Computed values

trigonal In2Al2NSb3 [P3m1, trigonal] | DFT-HSE06 | softest optical mode frequency at q = 0 (negative if unstable) 30.26 cm^-1
NbVN2 [Imm2] | DFT-PBEsol | softest optical mode frequency at q = 0 (negative if unstable) 315.8 cm^-1
orthorhombic Hf2TiZr6Ag3 [Cmmm, orthorhombic], under biaxial strain of +3% in the (001) plane, other dimensions fixed | DFT-r2SCAN | softest optical mode frequency at q = 0 (negative if unstable) 72.29 cm^-1
orthorhombic InGaPSb [Pmm2, orthorhombic], biaxial ε_∥ = +3%, (100) plane | PET-OMat-S (machine-learned potential) | lattice thermal conductivity at 300 K, averaged over x, y and z 11.26 W/(m K) | lattice thermal conductivity (κ_xx + κ_yy + κ_zz)/3 at 300 K with one isotope per element 11.40 W/(m K)